Calculated properties

* La3Pt8Zn (Cm), neutral Pt-on-La antisite (next to 1 La, 12 Pt and 3 Zn), 36-atom cell: PBEsol mean radial displacement of the defect's first coordination shell (positive outward) -0.179 Å, maximum host-atom displacement 0.895 Å
* ZrTiCSe (P63mc), neutral Ti-on-Zr antisite, 32-atom cell: r2SCAN mean radial displacement of the defect's first coordination shell (positive outward) -0.063 Å, maximum host-atom displacement 0.063 Å